Relaxed structures from a DFT study of an ordered alloy with Cd on 1 of 16 Mo sites in Mo (Im-3m); neutral Mo15Cd cell of symmetry Pm-3m, in tension along [100]

They can include metastable forms, forms that only their symmetry keeps from distorting, and reference structures, such as a clean host or a free molecule. Many lattices were held, and may come from another functional.

The crystal with its guest (Mo15Cd), relaxed in r2SCAN with the lattice free:
{"group": "Pm-3m", "cell": {"a": 6.332}, "sites": [["Cd", "1a", 0, 0, 0], ["Mo", "1b", 0.5, 0.5, 0.5], ["Mo", "3c", 0, 0.5, 0.5], ["Mo", "3d", 0, 0, 0.5], ["Mo", "8g", 0.2553, 0.2553, 0.2553]]}

The crystal with its guest (Mo15Cd), relaxed in r2SCAN with its tensile strain held at 1% and its other strains free:
{"group": "P4/mmm", "cell": {"a": 6.314, "c": 6.395}, "sites": [["Cd", "1a", 0, 0, 0], ["Mo", "1b", 0, 0, 0.5], ["Mo", "1c", 0.5, 0.5, 0], ["Mo", "1d", 0.5, 0.5, 0.5], ["Mo", "2e", 0, 0.5, 0.5], ["Mo", "2f", 0, 0.5, 0], ["Mo", "8r", 0.2551, 0.2551, 0.2556]]}

The crystal with its guest (Mo15Cd), relaxed in r2SCAN with its tensile strain held at 2.5% and its other strains free:
{"group": "P4/mmm", "cell": {"a": 6.287, "c": 6.49}, "sites": [["Cd", "1a", 0, 0, 0], ["Mo", "1b", 0, 0, 0.5], ["Mo", "1c", 0.5, 0.5, 0], ["Mo", "1d", 0.5, 0.5, 0.5], ["Mo", "2e", 0, 0.5, 0.5], ["Mo", "2f", 0, 0.5, 0], ["Mo", "8r", 0.2549, 0.2549, 0.2562]]}

The crystal with its guest (Mo15Cd), relaxed in r2SCAN with its tensile strain held at 5% and its other strains free:
{"group": "P4/mmm", "cell": {"a": 6.243, "c": 6.648}, "sites": [["Cd", "1a", 0, 0, 0], ["Mo", "1b", 0, 0, 0.5], ["Mo", "1c", 0.5, 0.5, 0], ["Mo", "1d", 0.5, 0.5, 0.5], ["Mo", "2e", 0, 0.5, 0.5], ["Mo", "2f", 0, 0.5, 0], ["Mo", "8r", 0.2544, 0.2544, 0.2573]]}

The crystal with its guest (Mo15Cd), relaxed in r2SCAN with its tensile strain held at 7.5% and its other strains free:
{"group": "P4/mmm", "cell": {"a": 6.198, "c": 6.806}, "sites": [["Cd", "1a", 0, 0, 0], ["Mo", "1b", 0, 0, 0.5], ["Mo", "1c", 0.5, 0.5, 0], ["Mo", "1d", 0.5, 0.5, 0.5], ["Mo", "2e", 0, 0.5, 0.5], ["Mo", "2f", 0, 0.5, 0], ["Mo", "8r", 0.2539, 0.2539, 0.2583]]}

The crystal with its guest (Mo15Cd), relaxed in r2SCAN with its tensile strain held at 10% and its other strains free:
{"group": "P4/mmm", "cell": {"a": 6.151, "c": 6.965}, "sites": [["Cd", "1a", 0, 0, 0], ["Mo", "1b", 0, 0, 0.5], ["Mo", "1c", 0.5, 0.5, 0], ["Mo", "1d", 0.5, 0.5, 0.5], ["Mo", "2e", 0, 0.5, 0.5], ["Mo", "2f", 0, 0.5, 0], ["Mo", "8r", 0.2532, 0.2532, 0.2593]]}

The crystal with its guest (Mo15Cd), relaxed in r2SCAN with its tensile strain held at 15% and its other strains free:
{"group": "P4/mmm", "cell": {"a": 6.035, "c": 7.281}, "sites": [["Cd", "1a", 0, 0, 0], ["Mo", "1b", 0, 0, 0.5], ["Mo", "1c", 0.5, 0.5, 0], ["Mo", "1d", 0.5, 0.5, 0.5], ["Mo", "2e", 0, 0.5, 0.5], ["Mo", "2f", 0, 0.5, 0], ["Mo", "8r", 0.251, 0.251, 0.2638]]}

The crystal with its guest (Mo15Cd), relaxed in r2SCAN with its tensile strain held at 13.75% and its other strains free:
{"group": "P4/mmm", "cell": {"a": 6.064, "c": 7.202}, "sites": [["Cd", "1a", 0, 0, 0], ["Mo", "1b", 0, 0, 0.5], ["Mo", "1c", 0.5, 0.5, 0], ["Mo", "1d", 0.5, 0.5, 0.5], ["Mo", "2e", 0, 0.5, 0.5], ["Mo", "2f", 0, 0.5, 0], ["Mo", "8r", 0.2512, 0.2512, 0.2631]]}

The crystal with its guest (Mo15Cd), relaxed in r2SCAN with its tensile strain held at 12.5% and its other strains free:
{"group": "P4/mmm", "cell": {"a": 6.095, "c": 7.123}, "sites": [["Cd", "1a", 0, 0, 0], ["Mo", "1b", 0, 0, 0.5], ["Mo", "1c", 0.5, 0.5, 0], ["Mo", "1d", 0.5, 0.5, 0.5], ["Mo", "2e", 0, 0.5, 0.5], ["Mo", "2f", 0, 0.5, 0], ["Mo", "8r", 0.252, 0.252, 0.2617]]}

The crystal with its guest (Mo15Cd), relaxed in r2SCAN with its tensile strain held at 11.25% and its other strains free:
{"group": "P4/mmm", "cell": {"a": 6.123, "c": 7.044}, "sites": [["Cd", "1a", 0, 0, 0], ["Mo", "1b", 0, 0, 0.5], ["Mo", "1c", 0.5, 0.5, 0], ["Mo", "1d", 0.5, 0.5, 0.5], ["Mo", "2e", 0, 0.5, 0.5], ["Mo", "2f", 0, 0.5, 0], ["Mo", "8r", 0.2525, 0.2525, 0.2606]]}

The crystal with its guest (Mo15Cd), relaxed in PBEsol with the lattice free:
{"group": "Pm-3m", "cell": {"a": 6.289}, "sites": [["Cd", "1a", 0, 0, 0], ["Mo", "1b", 0.5, 0.5, 0.5], ["Mo", "3c", 0, 0.5, 0.5], ["Mo", "3d", 0, 0, 0.5], ["Mo", "8g", 0.2553, 0.2553, 0.2553]]}

The crystal with its guest (Mo15Cd), relaxed in PBEsol with its tensile strain held at 1% and its other strains free:
{"group": "P4/mmm", "cell": {"a": 6.27, "c": 6.352}, "sites": [["Cd", "1a", 0, 0, 0], ["Mo", "1b", 0, 0, 0.5], ["Mo", "1c", 0.5, 0.5, 0], ["Mo", "1d", 0.5, 0.5, 0.5], ["Mo", "2e", 0, 0.5, 0.5], ["Mo", "2f", 0, 0.5, 0], ["Mo", "8r", 0.2551, 0.2551, 0.2556]]}

The crystal with its guest (Mo15Cd), relaxed in PBEsol with its tensile strain held at 2.5% and its other strains free:
{"group": "P4/mmm", "cell": {"a": 6.242, "c": 6.446}, "sites": [["Cd", "1a", 0, 0, 0], ["Mo", "1b", 0, 0, 0.5], ["Mo", "1c", 0.5, 0.5, 0], ["Mo", "1d", 0.5, 0.5, 0.5], ["Mo", "2e", 0, 0.5, 0.5], ["Mo", "2f", 0, 0.5, 0], ["Mo", "8r", 0.2549, 0.2549, 0.2562]]}

The crystal with its guest (Mo15Cd), relaxed in PBEsol with its tensile strain held at 5% and its other strains free:
{"group": "P4/mmm", "cell": {"a": 6.197, "c": 6.603}, "sites": [["Cd", "1a", 0, 0, 0], ["Mo", "1b", 0, 0, 0.5], ["Mo", "1c", 0.5, 0.5, 0], ["Mo", "1d", 0.5, 0.5, 0.5], ["Mo", "2e", 0, 0.5, 0.5], ["Mo", "2f", 0, 0.5, 0], ["Mo", "8r", 0.2544, 0.2544, 0.2572]]}

The crystal with its guest (Mo15Cd), relaxed in PBEsol with its tensile strain held at 7.5% and its other strains free:
{"group": "P4/mmm", "cell": {"a": 6.151, "c": 6.761}, "sites": [["Cd", "1a", 0, 0, 0], ["Mo", "1b", 0, 0, 0.5], ["Mo", "1c", 0.5, 0.5, 0], ["Mo", "1d", 0.5, 0.5, 0.5], ["Mo", "2e", 0, 0.5, 0.5], ["Mo", "2f", 0, 0.5, 0], ["Mo", "8r", 0.2539, 0.2539, 0.2582]]}

The crystal with its guest (Mo15Cd), relaxed in PBEsol with its tensile strain held at 10% and its other strains free:
{"group": "P4/mmm", "cell": {"a": 6.101, "c": 6.918}, "sites": [["Cd", "1a", 0, 0, 0], ["Mo", "1b", 0, 0, 0.5], ["Mo", "1c", 0.5, 0.5, 0], ["Mo", "1d", 0.5, 0.5, 0.5], ["Mo", "2e", 0, 0.5, 0.5], ["Mo", "2f", 0, 0.5, 0], ["Mo", "8r", 0.253, 0.253, 0.2596]]}

The crystal with its guest (Mo15Cd), relaxed in PBEsol with its tensile strain held at 12.5% and its other strains free:
{"group": "P4/mmm", "cell": {"a": 6.044, "c": 7.075}, "sites": [["Cd", "1a", 0, 0, 0], ["Mo", "1b", 0, 0, 0.5], ["Mo", "1c", 0.5, 0.5, 0], ["Mo", "1d", 0.5, 0.5, 0.5], ["Mo", "2e", 0, 0.5, 0.5], ["Mo", "2f", 0, 0.5, 0], ["Mo", "8r", 0.2519, 0.2519, 0.2617]]}

The crystal with its guest (Mo15Cd), relaxed in PBEsol with its tensile strain held at 15% and its other strains free:
{"group": "P4/mmm", "cell": {"a": 5.983, "c": 7.232}, "sites": [["Cd", "1a", 0, 0, 0], ["Mo", "1b", 0, 0, 0.5], ["Mo", "1c", 0.5, 0.5, 0], ["Mo", "1d", 0.5, 0.5, 0.5], ["Mo", "2e", 0, 0.5, 0.5], ["Mo", "2f", 0, 0.5, 0], ["Mo", "8r", 0.2513, 0.2513, 0.2633]]}

The crystal with its guest (Mo15Cd), relaxed in PBEsol with its tensile strain held at 11.25% and its other strains free:
{"group": "P4/mmm", "cell": {"a": 6.074, "c": 6.996}, "sites": [["Cd", "1a", 0, 0, 0], ["Mo", "1b", 0, 0, 0.5], ["Mo", "1c", 0.5, 0.5, 0], ["Mo", "1d", 0.5, 0.5, 0.5], ["Mo", "2e", 0, 0.5, 0.5], ["Mo", "2f", 0, 0.5, 0], ["Mo", "8r", 0.2525, 0.2525, 0.2607]]}

The crystal with its guest (Mo15Cd), relaxed in RPBE with the lattice free:
{"group": "Pm-3m", "cell": {"a": 6.385}, "sites": [["Cd", "1a", 0, 0, 0], ["Mo", "1b", 0.5, 0.5, 0.5], ["Mo", "3c", 0, 0.5, 0.5], ["Mo", "3d", 0, 0, 0.5], ["Mo", "8g", 0.2555, 0.2555, 0.2555]]}

The crystal with its guest (Mo15Cd), relaxed in RPBE with its tensile strain held at 1% and its other strains free:
{"group": "P4/mmm", "cell": {"a": 6.366, "c": 6.448}, "sites": [["Cd", "1a", 0, 0, 0], ["Mo", "1b", 0, 0, 0.5], ["Mo", "1c", 0.5, 0.5, 0], ["Mo", "1d", 0.5, 0.5, 0.5], ["Mo", "2e", 0, 0.5, 0.5], ["Mo", "2f", 0, 0.5, 0], ["Mo", "8r", 0.2554, 0.2554, 0.2559]]}

The crystal with its guest (Mo15Cd), relaxed in RPBE with its tensile strain held at 2.5% and its other strains free:
{"group": "P4/mmm", "cell": {"a": 6.338, "c": 6.544}, "sites": [["Cd", "1a", 0, 0, 0], ["Mo", "1b", 0, 0, 0.5], ["Mo", "1c", 0.5, 0.5, 0], ["Mo", "1d", 0.5, 0.5, 0.5], ["Mo", "2e", 0, 0.5, 0.5], ["Mo", "2f", 0, 0.5, 0], ["Mo", "8r", 0.2552, 0.2552, 0.2565]]}

The crystal with its guest (Mo15Cd), relaxed in RPBE with its tensile strain held at 5% and its other strains free:
{"group": "P4/mmm", "cell": {"a": 6.293, "c": 6.704}, "sites": [["Cd", "1a", 0, 0, 0], ["Mo", "1b", 0, 0, 0.5], ["Mo", "1c", 0.5, 0.5, 0], ["Mo", "1d", 0.5, 0.5, 0.5], ["Mo", "2e", 0, 0.5, 0.5], ["Mo", "2f", 0, 0.5, 0], ["Mo", "8r", 0.2546, 0.2546, 0.2576]]}

The crystal with its guest (Mo15Cd), relaxed in RPBE with its tensile strain held at 7.5% and its other strains free:
{"group": "P4/mmm", "cell": {"a": 6.247, "c": 6.863}, "sites": [["Cd", "1a", 0, 0, 0], ["Mo", "1b", 0, 0, 0.5], ["Mo", "1c", 0.5, 0.5, 0], ["Mo", "1d", 0.5, 0.5, 0.5], ["Mo", "2e", 0, 0.5, 0.5], ["Mo", "2f", 0, 0.5, 0], ["Mo", "8r", 0.2541, 0.2541, 0.2587]]}

The crystal with its guest (Mo15Cd), relaxed in RPBE with its tensile strain held at 10% and its other strains free:
{"group": "P4/mmm", "cell": {"a": 6.2, "c": 7.023}, "sites": [["Cd", "1a", 0, 0, 0], ["Mo", "1b", 0, 0, 0.5], ["Mo", "1c", 0.5, 0.5, 0], ["Mo", "1d", 0.5, 0.5, 0.5], ["Mo", "2e", 0, 0.5, 0.5], ["Mo", "2f", 0, 0.5, 0], ["Mo", "8r", 0.2534, 0.2534, 0.2599]]}

The crystal with its guest (Mo15Cd), relaxed in RPBE with its tensile strain held at 12.5% and its other strains free:
{"group": "P4/mmm", "cell": {"a": 6.142, "c": 7.183}, "sites": [["Cd", "1a", 0, 0, 0], ["Mo", "1b", 0, 0, 0.5], ["Mo", "1c", 0.5, 0.5, 0], ["Mo", "1d", 0.5, 0.5, 0.5], ["Mo", "2e", 0, 0.5, 0.5], ["Mo", "2f", 0, 0.5, 0], ["Mo", "8r", 0.2523, 0.2523, 0.2623]]}

The crystal with its guest (Mo15Cd), relaxed in RPBE with its tensile strain held at 15% and its other strains free:
{"group": "P4/mmm", "cell": {"a": 6.08, "c": 7.342}, "sites": [["Cd", "1a", 0, 0, 0], ["Mo", "1b", 0, 0, 0.5], ["Mo", "1c", 0.5, 0.5, 0], ["Mo", "1d", 0.5, 0.5, 0.5], ["Mo", "2e", 0, 0.5, 0.5], ["Mo", "2f", 0, 0.5, 0], ["Mo", "8r", 0.2513, 0.2513, 0.2646]]}

The crystal with its guest (Mo15Cd), relaxed in RPBE with its tensile strain held at 13.75% and its other strains free:
{"group": "P4/mmm", "cell": {"a": 6.111, "c": 7.262}, "sites": [["Cd", "1a", 0, 0, 0], ["Mo", "1b", 0, 0, 0.5], ["Mo", "1c", 0.5, 0.5, 0], ["Mo", "1d", 0.5, 0.5, 0.5], ["Mo", "2e", 0, 0.5, 0.5], ["Mo", "2f", 0, 0.5, 0], ["Mo", "8r", 0.2516, 0.2516, 0.2638]]}

The crystal with its guest (Mo15Cd), relaxed in RPBE with its tensile strain held at 11.73% and its other strains free:
{"group": "P4/mmm", "cell": {"a": 6.16, "c": 7.133}, "sites": [["Cd", "1a", 0, 0, 0], ["Mo", "1b", 0, 0, 0.5], ["Mo", "1c", 0.5, 0.5, 0], ["Mo", "1d", 0.5, 0.5, 0.5], ["Mo", "2e", 0, 0.5, 0.5], ["Mo", "2f", 0, 0.5, 0], ["Mo", "8r", 0.2525, 0.2525, 0.2618]]}
